Calculations on Si(111) terminated with 2/3 I and 1/3 OH under +3% strain with our DFT code (LDA) yield a surface grafting energy of -0.703 eV per site and an ionisation energy of 5.06 eV.

With VASP (PBE), we obtain for the Si-polar (111) surface of zinc-blende SiC at +2.5% applied strain with CN at two-thirds of the sites and antimony at the rest a surface grafting energy of 0.324 eV per site, an ionisation energy of 8.91 eV and an electron affinity (EA) of 7.70 eV.